crystal, symmetry, method, remark, bulk-to-shear modulus ratio, speed of longitudinal sound waves [km s⁻¹], transverse elastic wave velocity vt [km s⁻¹], mean sound velocity vm [km s⁻¹], Debye temp. [K], glass limit of κ_lat [W/m-K]
SrCaNi4Ge2, P-6m2, DFT (r2SCAN), "metallic, and in good metals electrons carry most of the heat", 2.15, 4.78, 2.57, 2.86, 324, 0.80
tetragonal Zr2SnSiTe2, "P-4m2, no. 115", DFT (r2SCAN), "metallic, and in good metals electrons carry most of the heat", 1.57, 4.86, 2.85, 3.16, 332, 0.73